[harmonic transition-state theory on optB88-vdW//rev-vdW-DF2] loss of one Cl atom from adsorbed MoCl4 to the Mo(110) surface, leaving MoCl3* and Cl*, at an aluminum precoverage of 14.3 atoms per nm², 1.12 nm² cell (remark: the same calculation in rev-vdW-DF2 missed its lab check on clean surfaces' barriers; it may split as it lands; may be too fast, as any rise to the separated fragments isn't counted; further bonds break past the saddle): base-10 logarithm of the forward reaction rate constant in s⁻¹ at 200 °C = 8.6, base-10 logarithm of the forward reaction rate constant in s⁻¹ at 300 °C = 9.4, base-10 logarithm of the forward reaction rate constant in s⁻¹ at 400 °C = 9.9